First-principles data

formula  space group  functional  ΔH$_{f}$ [eV/atom]
Co$_{7}$Pt  Fm-3m, cubic  r2SCAN meta-GGA  -0.01
MoGeSi  I4mm, tetragonal  r2SCAN meta-GGA  -0.26
CaHgO$_{2}$  R-3m, rhombohedral  r2SCANh  -1.91
Fe3Al2B2  Cmmm  r2SCAN meta-GGA  -0.27
FeSbTe  P2$_{1}$/c, monoclinic  r2SCAN meta-GGA  -0.01
Sc$_{2}$TeS$_{2}$  Immm, orthorhombic  r2SCAN+rVV10  -1.93
ordered Hg$_{0.25}$Zn$_{0.75}$Se  Pmn2$_{1}$, orthorhombic  r2SCAN+rVV10  -0.67
Cs$_{8}$AlO$_{4}$  Ibam, orthorhombic  r2SCAN meta-GGA  -1.44
HfRhIr$_{2}$  P4/mmm, tetragonal  r2SCAN meta-GGA  -0.85
CuNb$_{3}$O$_{8}$  P2$_{1}$/c, monoclinic  r2SCAN meta-GGA  -2.57
KNaLiBaInTe$_{3}$  P3m1, trigonal  r2SCAN meta-GGA  -1.18
Ir$_{2}$Si$_{3}$Te$_{3}$  R-3, rhombohedral  r2SCAN+rVV10  -0.43
Mg$_{4}$Zn$_{5}$V$_{6}$O$_{24}$  I-4, tetragonal  HSE06 hybrid DFT  -2.30
Tl5AlO4  P21/c  r2SCAN meta-GGA  -1.29
Mn$_{2}$GaCr$_{3}$Se$_{8}$  R-3m, rhombohedral  r2SCAN meta-GGA  -0.84
RhTl$_{3}$  Pnma, orthorhombic  r2SCAN meta-GGA  0.03